Simulation summary

Calculations on InGaAl8As8Sb2 in C2 with PBEsol yield a ΔH_mix relative to GaAl4As4Sb (Imm2) and InAl4As4Sb (Imm2) of 0.409 meV per atom.